Simulation summary

| compound | system | method | remark | quadrupole coupling C_Q of ⁷¹Ga [MHz] |
|---|---|---|---|---|
| InGaZnO4 in the amorphous phase | Ga atom (bonded to 4 O; 2.56 Å from the defect) at interstitial H (charge -1; as a hydroxyl; nearest metals Zn at 2.5 Å, Ga at 2.6 Å, Ga at 2.6 Å, Zn at 2.7 Å and In at 3.0 Å) | HSE06 on r2SCAN geometries | such values missed their lab check; a learned potential made the glass; it may ionize in a larger cell; metals trap two of the electrons, and in HSE06 such forms are almost never as stable as charge +1; includes a lasting rearrangement of the glass | 8.3 |